- Zr (zirconium) (P6_3/mmc, no. 194), F–vacancy complex, F at a site neighboring 5 Zr: r2SCAN shortest F-Zr distance 2.31 Å, distance of F from the nearest ideal Zr site (a vacated one) 2.23 Å